First-principles data

1. H interstitial near the amorphous HfO2/amorphous Al2O3 interface, 1.4 Å inside a-Al2O3 from interface 2, coordinated by 1 O (q = +1) or 2 Hf (q = -1): HSE06 (remark: one site in one model; a metastable level; the H stays a proton, with its electrons on the stack's own atoms; not converged with the cell's size; its depth differs with its charge; this method missed its lab check; includes rebonding) Franck–Condon (vertical) transition level from charge -1 to 0, above E_v of a-HfO2 -0.04 eV, Franck-Condon relaxation energy in charge state 0 after the vertical transition from -1 1.98 eV, total mass-weighted displacement, 0/-1 13.1 amu^½ Å